## α-cristobalite SiO2(101) slab terminated by 2.4 Me3SiO and 2.4 OH groups per nm² of surface, C atom (in C5H2F6O2; bonded to H and 2 C) of reacted hexafluoroacetylacetone (enol) (turned into C6H5F6O2 (with CH3 from the slab, on Si)), surface coverage 0.61 nm⁻²
r2SCAN on r2SCAN+rVV10 geometries results
remark: one of several forms of this termination; other products may be lower
net Bader charge of the carbon atom in the ground state: 0.15 e
Bader charge on core-ionised C, counting the hole's positive charge: -1.20 e
increase in the adsorbate's Bader electron population with the core hole (an overestimate of the charge transfer): 0.21

## bare monoclinic-phase HfO2 (001) substrate, C atom (in CH3O; bonded to 3 H and O) of reacted MeOH (split into CH3O (on Hf) and H (on O)), surface coverage 0.95 nm⁻²
r2SCAN on r2SCAN+rVV10 geometries results
remark: the surface is metastable, as it has a lower form; other products may be lower
net Bader charge of the carbon atom in the ground state: 0.52 e
Bader charge on core-ionised C, counting the hole's positive charge: -0.53 e
increase in the adsorbate's Bader electron population with the core hole (an overestimate of the charge transfer): 0.17

## p(2×1)-O/Mo(110) (0.5 ML, threefold hollow), C atom (bonded to H and 2 O) of intact adsorbed HCOOH, surface coverage 0.89 nm⁻²
r2SCAN on r2SCAN+rVV10 geometries results
remark: at best metastable, as a reacted form is lower
net Bader charge of the carbon atom in the ground state: 1.61 e
Bader charge on core-ionised C, counting the hole's positive charge: 0.37 e
increase in the adsorbate's Bader electron population with the core hole (an overestimate of the charge transfer): 1.03

## clean Ru(0001), C atom (bonded to 2 H, O and C) of intact adsorbed BuOH, surface coverage 0.99 nm⁻²
r2SCAN on r2SCAN+rVV10 geometries results
net Bader charge of the carbon atom in the ground state: 0.44 e
Bader charge on core-ionised C, counting the hole's positive charge: -0.64 e
increase in the adsorbate's Bader electron population with the core hole (an overestimate of the charge transfer): 0.45

## hydroxyl-terminated wurtzite ZnO(0001) with bridging OH at a surface density of 5.6 nm⁻², C atom (bonded to 3 H and O) of intact adsorbed MeOH, surface coverage 0.92 nm⁻²
r2SCAN on r2SCAN+rVV10 geometries results
remark: the slab has an unscreened polarization field; a bond of the surface opens
net Bader charge of the carbon atom in the ground state: 0.51 e
Bader charge on core-ionised C, counting the hole's positive charge: -0.59 e
increase in the adsorbate's Bader electron population with the core hole (an overestimate of the charge transfer): 0.15

## clean (100) surface of silicon with p(2×2) ordering of buckled dimers, C atom (bonded to 2 O, and to Si of the surface) of intact adsorbed CO2, surface coverage 0.85 nm⁻²
r2SCAN on r2SCAN+rVV10 geometries results
remark: less sure, as electrons probably drifted into a level that the hole pulls down
Bader charge on core-ionised C, counting the hole's positive charge: 0.34 e
increase in the adsorbate's Bader electron population with the core hole (an overestimate of the charge transfer): 0.50

## Si0.5Ge0.5(100), with OH on each dimer's Si and H on its Ge, on alternate sides of the row, C atom (in C2H6In; bonded to 3 H and In; one of 2 alike) of reacted InMe3 (split into C2H6In (on Ge and O) and CH3 (on Si)), coverage 0.82 per nm²
r2SCAN on r2SCAN+rVV10 geometries results
remark: one random arrangement of the alloy; other products may be lower
net Bader charge of the carbon atom in the ground state: -0.36 e
Bader charge on core-ionised C, counting the hole's positive charge: -1.19 e
increase in the adsorbate's Bader electron population with the core hole (an overestimate of the charge transfer): 0.31
highest minus lowest initial-state C 1s core-level shift (CLS) among like atoms: 0.11 eV

## clean Ir(111), C atom (in C8H13Pt; bonded to 3 H and C) of the adsorbed product of the step Pt(MeCp)Me3 → Pt(MeCp)Me2* + Me*, surface coverage 0.98 nm⁻²
r2SCAN on r2SCAN+rVV10 geometries results
remark: the product may have lower forms
net Bader charge of the carbon atom in the ground state: -0.05 e
Bader charge on core-ionised C, counting the hole's positive charge: -1.14 e
increase in the adsorbate's Bader electron population with the core hole (an overestimate of the charge transfer): 0.70

## hydroxylated α-Al2O3(0001) (15.3 bridging OH/nm²), C atom (in a molecule with no bond to the surface; bonded to 3 H and C) of intact adsorbed EtOH, surface coverage 0.73 nm⁻²
r2SCAN on r2SCAN+rVV10 geometries results
net Bader charge of the carbon atom in the ground state: -0.04 e
Bader charge on core-ionised C, counting the hole's positive charge: -1.11 e
increase in the adsorbate's Bader electron population with the core hole (an overestimate of the charge transfer): 0.07

## bare, unpassivated amorphous InGaZnO4, C atom (in C2H3O2; bonded to 2 O and C) of reacted acetic acid (split into C2H3O2 (on In and Zn) and H (on O)), surface coverage 0.86 nm⁻²
r2SCAN on r2SCAN+rVV10 geometries results
remark: one small patch, and a learned potential made the glass; other products may be lower; less sure, as electrons probably drifted into a level that the hole pulls down
Bader charge on core-ionised C, counting the hole's positive charge: 0.46 e
increase in the adsorbate's Bader electron population with the core hole (an overestimate of the charge transfer): 0.31

## bare TiN(100), C atom (bonded to H and 2 C; one of 4 alike) of intact adsorbed benzotriazole, coverage 0.86 per nm²
r2SCAN on r2SCAN+rVV10 geometries results
net Bader charge of the carbon atom in the ground state: 0.04 e
Bader charge on core-ionised C, counting the hole's positive charge: -1.24 e
increase in the adsorbate's Bader electron population with the core hole (an overestimate of the charge transfer): 0.95
highest minus lowest initial-state C 1s core-level shift (CLS) among like atoms: 0.21 eV

## bare RuAl(110), C atom (bonded to 3 H and Si) of intact adsorbed SiMeCl3, coverage 1.00 per nm²
r2SCAN on r2SCAN+rVV10 geometries results
remark: at best metastable, as a reacted form is lower
net Bader charge of the carbon atom in the ground state: -0.86 e
Bader charge on core-ionised C, counting the hole's positive charge: -1.47 e
increase in the adsorbate's Bader electron population with the core hole (an overestimate of the charge transfer): 0.43